Simulation summary

Within GGA-PBEsol, the band of the symmetric O-H stretch of hydrogen-bonded OH2 bonded to La (one mode per cell) at the reacting site before the step La-O-H* + HfCl4 → La-O-HfCl3* + HCl (earlier: LaCp3 binds at O-H and loses Cp as CpH, then H2O replaces the grafted group's Cp with OH, releasing CpH (twice)) on OH-terminated α-cristobalite SiO2(101) with 4.9 single Si-OH groups per nm² (1.6 nm² surface cell) (remark: not checked against measurements; other bonds also changed, which the equation doesn't show) is found to have an IR intensity per cell from the dynamic dipole normal to the surface of 91 km/mol.